{"formula": "Cl substituting for one Si atom at a depth of 6.1 Å in Si-terminated CoSi2(111)", "xc": "rev-vdW-DF2", "Cl height above the topmost atoms of the clean surface [Å]": -5.95, "off-centre displacement of the chlorine atom [Å]": 0.15, "Cl–Co NN distance [Å]": 2.28, "Cl–Si NN distance [Å]": 2.75, "Bader effective charge of Cl [e]": -0.50, "Δr_max (host atoms) [Å]": 0.17}
{"formula": "Cl in place of one N atom 4.3 Å below the TiN(100) surface", "xc": "rev-vdW-DF2", "Cl height above the topmost atoms of the clean surface [Å]": -4.19, "off-centre displacement of the chlorine atom [Å]": 0.10, "Cl–Ti NN distance [Å]": 2.34, "Bader effective charge of Cl [e]": -0.84, "Δr_max (host atoms) [Å]": 0.37}
{"formula": "single Cl-for-Si substitution in the top atomic layer of the Si-terminated (112) facet of tetragonal-phase MoSi2", "case": "relaxed Cl position: off-site", "xc": "rev-vdW-DF2", "Cl height above the topmost atoms of the clean surface [Å]": 1.04, "off-centre displacement of the chlorine atom [Å]": 1.54, "Cl–Mo NN distance [Å]": 2.42, "Bader effective charge of Cl [e]": -0.57, "Δr_max (host atoms) [Å]": 0.17}
{"formula": "Cl in place of one Si atom 0.4 Å below the Si-terminated NbSi2(10-12) surface", "case": "Cl relaxes off the site", "xc": "rev-vdW-DF2", "Cl height above the topmost atoms of the clean surface [Å]": 0.45, "off-centre displacement of the chlorine atom [Å]": 1.58, "Cl–Nb NN distance [Å]": 2.48, "Bader effective charge of Cl [e]": -0.63, "Δr_max (host atoms) [Å]": 0.11}
{"formula": "Cl in place of one Cu atom 1.8 Å below the Cu(100) surface", "xc": "rev-vdW-DF2", "remark": "metastable, as the impurity lies over 1 eV lower away from the site", "Cl height above the topmost atoms of the clean surface [Å]": -1.85, "off-centre displacement of the chlorine atom [Å]": 0.10, "Cl–Cu NN distance [Å]": 2.54, "Bader effective charge of Cl [e]": -0.55, "Δr_max (host atoms) [Å]": 0.20}
{"formula": "stepped Ru(10-15) with one Ru atom at a depth of 3.9 Å replaced by Cl", "xc": "rev-vdW-DF2", "Cl height above the topmost atoms of the clean surface [Å]": -4.38, "off-centre displacement of the chlorine atom [Å]": 0.52, "Cl–Ru NN distance [Å]": 2.32, "Bader effective charge of Cl [e]": -0.42, "Δr_max (host atoms) [Å]": 0.09}
{"formula": "Cl in place of one Al atom 4.0 Å below the Al-terminated Al3Ti(110) surface", "xc": "rev-vdW-DF2", "Cl height above the topmost atoms of the clean surface [Å]": -3.96, "off-centre displacement of the chlorine atom [Å]": 0.00, "Cl–Ti NN distance [Å]": 2.48, "Cl–Al NN distance [Å]": 2.99, "Bader effective charge of Cl [e]": -0.99, "Δr_max (host atoms) [Å]": 0.23}
{"formula": "Cl_Si in Ti5Si3(0001) (Si/Ti-terminated, site depth 5.1 Å)", "xc": "rev-vdW-DF2", "Cl height above the topmost atoms of the clean surface [Å]": -5.21, "off-centre displacement of the chlorine atom [Å]": 0.18, "Cl–Ti NN distance [Å]": 2.50, "Bader effective charge of Cl [e]": -1.07, "Δr_max (host atoms) [Å]": 0.09}
{"formula": "Cl substituting for one Ir atom in the outermost plane of stepped Ir(211)", "case": "relaxed Cl position: off-site", "xc": "rev-vdW-DF2", "Cl height above the topmost atoms of the clean surface [Å]": 1.49, "off-centre displacement of the chlorine atom [Å]": 2.28, "Cl–Ir NN distance [Å]": 2.35, "Bader effective charge of Cl [e]": -0.33, "Δr_max (host atoms) [Å]": 0.12}
{"formula": "Cl in place of one Mo atom 0.7 Å below the Mo(111) surface", "case": "Cl relaxes off the site", "xc": "rev-vdW-DF2", "Cl height above the topmost atoms of the clean surface [Å]": 1.06, "off-centre displacement of the chlorine atom [Å]": 1.79, "Cl–Mo NN distance [Å]": 2.63, "Bader effective charge of Cl [e]": -0.67, "Δr_max (host atoms) [Å]": 0.23}
{"formula": "Cl absorbed interstitially just under the Si-terminated NiSi2(111) surface", "case": "2.0 × 10¹⁴ Cl atoms/cm², most stable position in the 2.58–5.16 Å depth range", "xc": "rev-vdW-DF2", "remark": "a whole plane shifted sideways, so it may depend on the slab's size", "Cl height above the topmost atoms of the clean surface [Å]": -4.80, "Cl–Ni NN distance [Å]": 2.11, "Cl–Si NN distance [Å]": 2.17, "Bader effective charge of Cl [e]": -0.89}
{"formula": "interstitial Cl in the subsurface of Al/Sc-terminated Al3Sc(111)", "case": "1.1 × 10¹⁴ Cl atoms/cm², most stable position in the 2.15–4.3 Å depth range", "xc": "rev-vdW-DF2", "remark": "a host atom moved far off its site", "Cl height above the topmost atoms of the clean surface [Å]": -3.65, "Cl–Al NN distance [Å]": 2.29, "Cl–Sc NN distance [Å]": 2.50, "Bader effective charge of Cl [e]": -1.28}
{"formula": "Cl_Ti in Ti(0001) (site depth 2.2 Å)", "case": "relaxed Cl position: off-site", "xc": "rev-vdW-DF2", "remark": "magnetic, but relaxed without spin; a whole plane shifted sideways, so it may depend on the slab's size; metastable, as a structure with a displaced host atom lies lower", "Cl height above the topmost atoms of the clean surface [Å]": -2.65, "off-centre displacement of the chlorine atom [Å]": 0.84, "Cl–Ti NN distance [Å]": 2.41, "Bader effective charge of Cl [e]": -1.18, "Δr_max (host atoms) [Å]": 1.40}
{"formula": "atomic Cl on the Ni/Si-terminated NiSi(111) surface", "case": "axes b < a < c, 1.3 Cl atoms/nm², most stable site", "xc": "rev-vdW-DF2", "Cl height above the topmost atoms of the clean surface [Å]": 2.05, "Cl–Si NN distance [Å]": 2.09, "Bader effective charge of Cl [e]": -0.72}
{"formula": "Cl in place of one Si atom 5.1 Å below the Si-terminated C49-TiSi2(021) surface", "case": "axes a < c < b", "xc": "rev-vdW-DF2", "remark": "the real surface would probably be partly covered by its own adatoms", "Cl height above the topmost atoms of the clean surface [Å]": -4.99, "off-centre displacement of the chlorine atom [Å]": 0.10, "Cl–Ti NN distance [Å]": 2.61, "Cl–Si NN distance [Å]": 2.69, "Bader effective charge of Cl [e]": -0.74, "Δr_max (host atoms) [Å]": 0.24}
{"formula": "substitutional Cl at the Al site 2.2 Å below the Al/Ir-terminated IrAl(110) surface", "xc": "rev-vdW-DF2", "Cl height above the topmost atoms of the clean surface [Å]": -1.75, "off-centre displacement of the chlorine atom [Å]": 0.62, "Cl–Ir NN distance [Å]": 2.29, "Bader effective charge of Cl [e]": -0.36, "Δr_max (host atoms) [Å]": 0.40}